Within PBEsol + spin-orbit coupling, A15 W3Si is found to have a T_c (μ* = 0.10) of 1.6 K and a T_c (μ* = 0.16) of 0.39 K. Within r2SCAN, tetragonal Zr5Te4 in I4/m, no. 87 is found to have a T_c (μ* = 0.10) of 0.85 K and a T_c (μ* = 0.16) of 0.15 K. hexagonal Zr6GaBi2 in P-62m, no. 189 was studied in r2SCAN, where its T_c (μ* = 0.10) equals 0.00 K and its T_c (μ* = 0.16) equals 0.00 K. NiAs-type NiBi was studied in r2SCAN, where its T_c (μ* = 0.10) equals 0.23 K and its T_c (μ* = 0.16) equals 0.00 K. Within r2SCAN, orthorhombic Sc3As2 in Pnma, no. 62 is found to have a T_c (μ* = 0.10) of 0.00 K and a T_c (μ* = 0.16) of 0.00 K. cubic Pt6CuGa in Fm-3m, no. 225 was studied in PBEsol + spin-orbit coupling, where its T_c (μ* = 0.10) equals 2.9 K and its T_c (μ* = 0.16) equals 1.3 K. hexagonal SrAu5 in P6/mmm, no. 191 was studied in r2SCAN, where its T_c (μ* = 0.10) equals 0.76 K and its T_c (μ* = 0.16) equals 0.23 K. Within PBEsol + spin-orbit coupling, Ti3TaAl2C2 in P3m1 is found to have a T_c (μ* = 0.10) of 0.00 K and a T_c (μ* = 0.16) of 0.00 K. ε-ZrH2 in I4/mmm, no. 139 was studied in r2SCAN, where its T_c (μ* = 0.10) equals 0.00 K and its T_c (μ* = 0.16) equals 0.00 K. Within r2SCAN, tetragonal Ti2Si in I4/mcm, no. 140 is found to have a T_c (μ* = 0.10) of 0.00 K and a T_c (μ* = 0.16) of 0.00 K. Within PBEsol + spin-orbit coupling, cubic BaPtP in P213, no. 198 is found to have a T_c (μ* = 0.10) of 0.35 K and a T_c (μ* = 0.16) of 0.00 K. Within r2SCAN, hexagonal WRu7 in P-6m2, no. 187 is found to have a T_c (μ* = 0.10) of 3.8 K and a T_c (μ* = 0.16) of 1.3 K. Within PBEsol, monoclinic Zr7P4 in C2/m, no. 12 is found to have a T_c (μ* = 0.10) of 0.59 K and a T_c (μ* = 0.16) of 0.00 K. Within r2SCAN, η-Nb3Ni2Si is found to have a T_c (μ* = 0.10) of 5.0 K and a T_c (μ* = 0.16) of 2.5 K. Within r2SCAN, rhombohedral Rh4AlSi3 in R3, no. 146 is found to have a T_c (μ* = 0.10) of 7.7 K and a T_c (μ* = 0.16) of 4.1 K. Within PBEsol + spin-orbit coupling, α-WB is found to have a T_c (μ* = 0.10) of 2.0 K and a T_c (μ* = 0.16) of 0.51 K. hexagonal MgRu6P4 in P-6m2, no. 187 was studied in r2SCAN, where its T_c (μ* = 0.10) equals 0.79 K and its T_c (μ* = 0.16) equals 0.13 K. Within PBEsol + spin-orbit coupling, TaMoC in P4/nmm is found to have a T_c (μ* = 0.10) of 14 K and a T_c (μ* = 0.16) of 9.5 K. Within r2SCAN, tetragonal Ta5Ge3 in I4/mcm, no. 140 is found to have a T_c (μ* = 0.10) of 1.3 K and a T_c (μ* = 0.16) of 0.32 K. hexagonal Ca2PtGe3 in P6/mmm, no. 191 was studied in r2SCAN, where its T_c (μ* = 0.10) equals 0.00 K and its T_c (μ* = 0.16) equals 0.00 K. monoclinic Zr2NiSi in P21/m, no. 11 was studied in r2SCAN, where its T_c (μ* = 0.10) equals 3.0 K and its T_c (μ* = 0.16) equals 1.0 K. rhombohedral Zr2Al4C5 in R-3m, no. 166 was studied in r2SCAN, where its T_c (μ* = 0.10) equals 0.10 K and its T_c (μ* = 0.16) equals 0.00 K. CsCl-type ScIr was studied in r2SCAN, where its T_c (μ* = 0.10) equals 0.00 K and its T_c (μ* = 0.16) equals 0.00 K. orthorhombic WPt2 in Immm, no. 71 was studied in r2SCAN, where its T_c (μ* = 0.10) equals 2.2 K and its T_c (μ* = 0.16) equals 0.71 K. Within r2SCAN, tetragonal Mg3Rh4Si in I4/mmm, no. 139 is found to have a T_c (μ* = 0.10) of 0.00 K and a T_c (μ* = 0.16) of 0.00 K. Within r2SCAN, hexagonal Ni2HfSb in P63/mmc, no. 194 is found to have a T_c (μ* = 0.10) of 1.5 K and a T_c (μ* = 0.16) of 0.40 K. Within r2SCAN, BaNi2Ge in Pmmn is found to have a T_c (μ* = 0.10) of 0.00 K and a T_c (μ* = 0.16) of 0.00 K. Within r2SCAN, orthorhombic ScRuRhIn in Pmmm, no. 47 is found to have a T_c (μ* = 0.10) of 0.00 K and a T_c (μ* = 0.16) of 0.00 K. rock-salt YSb was studied in r2SCAN, where its T_c (μ* = 0.10) equals 0.00 K and its T_c (μ* = 0.16) equals 0.00 K. Within PBEsol + spin-orbit coupling, C14 Laves phase ScRe2 is found to have a T_c (μ* = 0.10) of 2.6 K and a T_c (μ* = 0.16) of 0.83 K. Ta5Sb4 in I4/m was studied in r2SCAN, where its T_c (μ* = 0.10) equals 0.26 K and its T_c (μ* = 0.16) equals 0.00 K. CaNiGa2 in Cmcm was studied in r2SCAN, where its T_c (μ* = 0.10) equals 0.57 K and its T_c (μ* = 0.16) equals 0.00 K.